alpha-quartz SiO$_2$ in P3$_2$21, V$_\text{O}$–V$_\text{O}$ center, N↑ − N↓ equivalent to 1 μB at q = +1 and 0 μB at q = 0, higher-lying local minimum at q = 0 by HISS (remark: one charge is never the lowest (negative U); such values missed their lab check) → vertical emission energy for radiative capture of an electron by the defect in charge state +1 1.54 eV, Franck-Condon photoionization energy for electron release from charge 0 4.26 eV, vertical emission energy for radiative hole capture at charge state 0 4.71 eV, vertical valence-band-to-defect transition energy, initial charge +1 7.44 eV
diamond (C), Y$_\text{C}$, spin-polarized, total moment 1 μB at charge state +2 and 0 μB at charge state +1 by DD-r²SCAN (remark: may be a broken-symmetry spin state; the spin is unsure; such values missed their lab check) → vertical emission energy for radiative capture of an electron by the defect in charge state +2 4.90 eV, Franck-Condon photoionization energy for electron release from charge +1 5.52 eV, vertical emission energy for radiative hole capture at charge state +1 0.07 eV, vertical valence-band-to-defect transition energy, initial charge +2 0.68 eV
monoclinic HfO2 in P21/c, vacancy of Hf next to interstitial H, net spin 1 μB at charge 0 and 0 μB at charge -1 by DD-r²SCAN (remark: the host also self-traps holes; such values missed their lab check) → vertical emission energy for radiative hole capture at charge state -1 0.66 eV, vertical valence-band-to-defect transition energy, initial charge 0 3.81 eV
diamond cubic Si in Fd$\bar{3}$m, Tc$_\text{Si}$, spin-polarized, total moment 2 μB at charge state +1 and 1 μB at charge state 0 by DD-r²SCAN (remark: such values missed their lab check) → vertical emission energy for radiative capture of an electron by the defect in charge state +1 1.02 eV, vertical valence-band-to-defect transition energy, initial charge +1 0.13 eV
4H-SiC, Sc$_\text{Si}$–C$_\text{i}$ center, Si site with quasi-cubic stacking, spin magnetic moments of 1 μB in the 0 charge state and 0 μB in the -1 charge state, with the -1 state in a metastable atomic configuration by DD-r²SCAN (remark: such values missed their lab check) → vertical emission energy for radiative capture of an electron by the defect in charge state 0 0.71 eV, Franck-Condon photoionization energy for electron release from charge -1 1.87 eV, vertical emission energy for radiative hole capture at charge state -1 1.63 eV, vertical valence-band-to-defect transition energy, initial charge 0 2.79 eV
rutile (TiO$_2$), V$_\text{O}$, spin-polarized, total moment 1 μB at charge state +1 and 2 μB at charge state 0 by HSE06 (remark: depends on the cell's size; the host also self-traps holes; such energies were too low in their lab check) → vertical emission energy for radiative hole capture at charge state 0 2.25 eV
w-AlN, B$_\text{Al}$–V$_\text{N}$ center, spin-polarized, total moment 1 μB at charge state +2 and 0 μB at charge state +1 by r2SCAN (remark: such energies were too low in their lab check) → vertical emission energy for radiative capture of an electron by the defect in charge state +2 2.84 eV, vertical valence-band-to-defect transition energy, initial charge +2 2.06 eV
cubic Y$_2$O$_3$ in Ia$\bar{3}$, Sn$_\text{Y}$, 6-fold O-coordinated Y site, mean distance 2.28 Å, total magnetic moment 1 μB for q = 0 and 0 μB for q = -1 by HSE06 (remark: one charge is never the lowest (negative U); such energies were too low in their lab check) → vertical emission energy for radiative capture of an electron by the defect in charge state 0 0.76 eV, Franck-Condon photoionization energy for electron release from charge -1 3.52 eV
beta-Si$_3$N$_4$, Ta$_\text{i}$, N↑ − N↓ equivalent to 0 μB at q = -1 and 1 μB at q = -2, higher-lying local minimum at q = -1 by HISS (remark: one charge is never the lowest (negative U); a lower electronic state was found; the same atoms are lower as another defect; such values missed their lab check) → vertical emission energy for radiative capture of an electron by the defect in charge state -1 1.42 eV, Franck-Condon photoionization energy for electron release from charge -2 2.63 eV, vertical emission energy for radiative hole capture at charge state -2 3.99 eV, vertical valence-band-to-defect transition energy, initial charge -1 5.20 eV
sapphire (Al$_2$O$_3$), In$_\text{Al}$, spin-polarized, total moment 1 μB at charge state +1 and 0 μB at charge state 0 by HISS (remark: such values missed their lab check) → vertical emission energy for radiative capture of an electron by the defect in charge state +1 7.18 eV, vertical valence-band-to-defect transition energy, initial charge +1 2.27 eV
wurtzite GaN in P6$_3$mc, Ca$_\text{Ga}$–S$_\text{N}$ center, spin-polarized, total moment 1 μB at charge state +1 and 0 μB at charge state 0 by r2SCAN (remark: one charge would lose its carrier to a band; such energies were too low in their lab check) → vertical emission energy for radiative capture of an electron by the defect in charge state +1 2.11 eV, vertical valence-band-to-defect transition energy, initial charge +1 0.25 eV
baddeleyite (ZrO$_2$), As$_\text{Zr}$, spin-polarized, total moment 1 μB at charge state -2 and 0 μB at charge state -3 by DD-r²SCAN (remark: one charge is never the lowest (negative U); the same atoms are lower as another defect; a lower electronic state was found; the host also self-traps holes; such values missed their lab check) → vertical emission energy for radiative hole capture at charge state -3 4.13 eV
hexagonal La$_2$O$_3$ in P$\bar{3}$m1, C$_\text{O}$, N↑ − N↓ equivalent to 1 μB at q = +5 and 0 μB at q = +4, higher-lying local minimum at q = +4 by r2SCAN (remark: one charge is never the lowest (negative U); an unsure charge correction; the host also self-traps holes; such energies were too low in their lab check) → vertical emission energy for radiative hole capture at charge state +4 0.21 eV, vertical valence-band-to-defect transition energy, initial charge +5 3.10 eV
bixbyite In$_2$O$_3$, Mg$_\text{In}$–V$_\text{In}$ center, 6-fold O-coordinated In site (mean distance 2.18 Å) and 6-fold O-coordinated In site (mean distance 2.19 Å), total magnetic moment 4 μB for q = +2 and 3 μB for q = +1 by HISS (remark: the same atoms are lower as another defect; such values missed their lab check) → vertical emission energy for radiative capture of an electron by the defect in charge state +2 1.33 eV
wurtzite ZnO in P63mc, P on O's site, net spin 1 μB at charge +6 and 0 μB at charge +5 by HSE06 (remark: it has rearranged away from the named sites; the same atoms are lower as another defect; an unsure charge correction; such energies were too low in their lab check) → vertical emission energy for radiative capture of an electron by the defect in charge state +6 1.50 eV, vertical valence-band-to-defect transition energy, initial charge +6 1.04 eV
HfZrO4 in Pc, Mg on Hf's site next to interstitial H, net spin 1 μB at charge 0 and 0 μB at charge -1, in a metastable form at charge -1 by HISS (remark: one charge is never the lowest (negative U); such values missed their lab check) → vertical emission energy for radiative capture of an electron by the defect in charge state 0 3.36 eV, Franck-Condon photoionization energy for electron release from charge -1 6.47 eV
3C-GaP, Hf$_\text{Ga}$, spin-polarized, total moment 0 μB at charge state +1 and 1 μB at charge state 0 by r2SCAN (remark: such energies were too low in their lab check) → vertical emission energy for radiative capture of an electron by the defect in charge state +1 0.50 eV, Franck-Condon photoionization energy for electron release from charge 0 0.66 eV, vertical emission energy for radiative hole capture at charge state 0 1.19 eV, vertical valence-band-to-defect transition energy, initial charge +1 1.35 eV
ZrSiO$_4$ in I4$_1$/amd, V$_\text{Si}$, N↑ − N↓ equivalent to 1 μB at q = -1 and 0 μB at q = -2, higher-lying local minimum at q = -2 by r2SCAN (remark: one charge is never the lowest (negative U); such energies were too low in their lab check) → vertical emission energy for radiative capture of an electron by the defect in charge state -1 0.87 eV, Franck-Condon photoionization energy for electron release from charge -2 4.36 eV, vertical emission energy for radiative hole capture at charge state -2 0.87 eV, vertical valence-band-to-defect transition energy, initial charge -1 4.37 eV
ZnGaInO$_4$ in P2/m, N$_\text{O}$–H$_\text{i}$ center, cations ordered, O site, first shell of 2 Ga + 2 Zn with mean distance 2.03 Å, m$_{tot}$ = 1 μB at q = +1 and 0 μB at q = 0, metastable (not lowest-energy) state at q = +1 by HSE06 (remark: one charge is never the lowest (negative U); the pair isn't bound at some charges; such energies were too low in their lab check) → vertical emission energy for radiative capture of an electron by the defect in charge state +1 2.05 eV, vertical valence-band-to-defect transition energy, initial charge +1 0.97 eV
zinc-blende BAs, Cu on B's site, net spin 2 μB at charge 0 and 1 μB at charge -1 by HISS (remark: the spin is unsure; such values missed their lab check) → vertical emission energy for radiative capture of an electron by the defect in charge state 0 1.50 eV, Franck-Condon photoionization energy for electron release from charge -1 1.76 eV, vertical emission energy for radiative hole capture at charge state -1 0.39 eV, vertical valence-band-to-defect transition energy, initial charge 0 0.65 eV